Simulation summary

According to GW (G0W0@r2SCAN), Bi2 O6 Sr1 (space group #162) has a calculated widest band gap in the vicinity of the Fermi level of 3.120 eV and a calculated highest occupied to lowest unoccupied eigenvalue gap of 3.120 eV. In the lab, Bi2 O6 Sr1 (P-31m) shows an optical gap of 2.0 eV (diffuse reflectance).
At the HSE06 level, a Sn_{Sb} center in Br1 Sb1 Sr2 (space group #166) (1/7 substitution) shows a calculated widest band gap in the vicinity of the Fermi level of 0.569 eV, a calculated highest occupied to lowest unoccupied eigenvalue gap of 0.418 eV, a cell spin magnetic moment of 1 Bohr magnetons and a maximum atom-resolved spin moment of 0.286 Bohr magnetons.